Calculated properties

- strontium orthogermanate (I4/mmm): r2SCAN shifted to the HSE06 gap absorption threshold for vertical transitions at α = 1 μm⁻¹ 5.04 eV, calculated absorption onset energy minus bandgap 0.44 eV, absorption threshold for vertical transitions at α = 10 μm⁻¹ 5.61 eV, α_direct at λ = 589 nm 0.00 per μm, ideal solar cell efficiency η (thickness L = 0.5 μm, direct absorption) 0.0 %
- ZnTi₂O₂(PO₄)₂ (Fdd2): r2SCAN shifted to the HSE06 gap absorption threshold for vertical transitions at α = 1 μm⁻¹ 4.73 eV, calculated absorption onset energy minus bandgap 0.02 eV, absorption threshold for vertical transitions at α = 10 μm⁻¹ 4.91 eV, α_direct at λ = 589 nm 0.00 per μm, ideal solar cell efficiency η (thickness L = 0.5 μm, direct absorption) 0.0 %
- CsRbAuCl (R3m): r2SCAN+rVV10 shifted to the HSE06 gap absorption threshold for vertical transitions at α = 1 μm⁻¹ 3.63 eV, calculated absorption onset energy minus bandgap 0.31 eV, absorption threshold for vertical transitions at α = 10 μm⁻¹ 3.68 eV, α_direct at λ = 589 nm 0.00 per μm, ideal solar cell efficiency η (thickness L = 0.5 μm, direct absorption) 0.7 %
- Na2Fe3Cl8 (R-3): r2SCAN+U shifted to the HSE06 gap absorption threshold for vertical transitions at α = 1 μm⁻¹ 3.96 eV, calculated absorption onset energy minus bandgap 0.09 eV, absorption threshold for vertical transitions at α = 10 μm⁻¹ 5.39 eV, α_direct at λ = 589 nm 0.00 per μm, ideal solar cell efficiency η (thickness L = 0.5 μm, direct absorption) 0.0 %
- PbMoO₃(SeO₃) (P1̄): r2SCAN shifted to the HSE06 gap absorption threshold for vertical transitions at α = 1 μm⁻¹ 3.31 eV, calculated absorption onset energy minus bandgap 0.18 eV, absorption threshold for vertical transitions at α = 10 μm⁻¹ 3.78 eV, α_direct at λ = 589 nm 0.00 per μm, ideal solar cell efficiency η (thickness L = 0.5 μm, direct absorption) 2.0 %
- C₁₀H₁₆Ag₂I₄N₄ (P1̄): r2SCAN+rVV10 shifted to the HSE06 gap absorption threshold for vertical transitions at α = 1 μm⁻¹ 3.97 eV, calculated absorption onset energy minus bandgap 0.18 eV, absorption threshold for vertical transitions at α = 10 μm⁻¹ 4.54 eV, α_direct at λ = 589 nm 0.00 per μm, ideal solar cell efficiency η (thickness L = 0.5 μm, direct absorption) 0.0 %
- NaMgNpCl6 (P-31c): r2SCAN+rVV10 shifted to the HSE06 gap absorption threshold for vertical transitions at α = 1 μm⁻¹ 5.00 eV, calculated absorption onset energy minus bandgap 1.07 eV, absorption threshold for vertical transitions at α = 10 μm⁻¹ 5.10 eV, α_direct at λ = 589 nm 0.00 per μm, ideal solar cell efficiency η (thickness L = 0.5 μm, direct absorption) 0.0 %
- SrAs₂O₆ (P3̄1m): r2SCAN shifted to the HSE06 gap absorption threshold for vertical transitions at α = 1 μm⁻¹ 5.96 eV, calculated absorption onset energy minus bandgap 0.36 eV, absorption threshold for vertical transitions at α = 10 μm⁻¹ 6.43 eV, α_direct at λ = 589 nm 0.00 per μm, ideal solar cell efficiency η (thickness L = 0.5 μm, direct absorption) 0.0 %
- C₁₁H₂₀Cl₃NO₃ (P2₁): r2SCAN+rVV10 shifted to the HSE06 gap absorption threshold for vertical transitions at α = 1 μm⁻¹ 5.91 eV, calculated absorption onset energy minus bandgap 0.13 eV, absorption threshold for vertical transitions at α = 10 μm⁻¹ 6.41 eV, α_direct at λ = 589 nm 0.00 per μm, ideal solar cell efficiency η (thickness L = 0.5 μm, direct absorption) 0.0 %
- Pb₂GeF₈ (C2/m): r2SCAN shifted to the HSE06 gap+SOC absorption threshold for vertical transitions at α = 1 μm⁻¹ 5.86 eV, calculated absorption onset energy minus bandgap 0.15 eV, absorption threshold for vertical transitions at α = 10 μm⁻¹ 5.94 eV, α_direct at λ = 589 nm 0.00 per μm, ideal solar cell efficiency η (thickness L = 0.5 μm, direct absorption) 0.0 %
- Rb₄Ca₃Cl₁₀ (I4/mmm): r2SCAN+rVV10 shifted to the HSE06 gap absorption threshold for vertical transitions at α = 1 μm⁻¹ 6.56 eV, calculated absorption onset energy minus bandgap 0.22 eV, absorption threshold for vertical transitions at α = 10 μm⁻¹ 7.26 eV, α_direct at λ = 589 nm 0.00 per μm, ideal solar cell efficiency η (thickness L = 0.5 μm, direct absorption) 0.0 %
- Cs₃RbMn₂Br₈ (P3̄m1): r2SCAN+U+rVV10 shifted to the HSE06 gap absorption threshold for vertical transitions at α = 1 μm⁻¹ 4.86 eV, calculated absorption onset energy minus bandgap 0.07 eV, absorption threshold for vertical transitions at α = 10 μm⁻¹ 5.95 eV, α_direct at λ = 589 nm 0.00 per μm, ideal solar cell efficiency η (thickness L = 0.5 μm, direct absorption) 0.0 %
- NaMgAsO₄ (Pnma): r2SCAN shifted to the HSE06 gap absorption threshold for vertical transitions at α = 1 μm⁻¹ 5.93 eV, calculated absorption onset energy minus bandgap 0.30 eV, absorption threshold for vertical transitions at α = 10 μm⁻¹ 6.61 eV, α_direct at λ = 589 nm 0.00 per μm, ideal solar cell efficiency η (thickness L = 0.5 μm, direct absorption) 0.0 %
- CaSbO₂I (P2₁/m): r2SCAN shifted to the HSE06 gap absorption threshold for vertical transitions at α = 1 μm⁻¹ 4.27 eV, calculated absorption onset energy minus bandgap 0.71 eV, absorption threshold for vertical transitions at α = 10 μm⁻¹ 4.35 eV, α_direct at λ = 589 nm 0.00 per μm, ideal solar cell efficiency η (thickness L = 0.5 μm, direct absorption) 0.0 %
- KMnRhCl₆ (P312): r2SCAN+U+rVV10 shifted to the HSE06 gap absorption threshold for vertical transitions at α = 1 μm⁻¹ 3.38 eV, calculated absorption onset energy minus bandgap 0.19 eV, absorption threshold for vertical transitions at α = 10 μm⁻¹ 3.60 eV, α_direct at λ = 589 nm 0.00 per μm, ideal solar cell efficiency η (thickness L = 0.5 μm, direct absorption) 1.9 %
- Pb₄MgTiNb₂O₁₂ (Pmm2): r2SCAN shifted to the HSE06 gap absorption threshold for vertical transitions at α = 1 μm⁻¹ 4.08 eV, calculated absorption onset energy minus bandgap 0.42 eV, absorption threshold for vertical transitions at α = 10 μm⁻¹ 4.51 eV, α_direct at λ = 589 nm 0.00 per μm, ideal solar cell efficiency η (thickness L = 0.5 μm, direct absorption) 0.1 %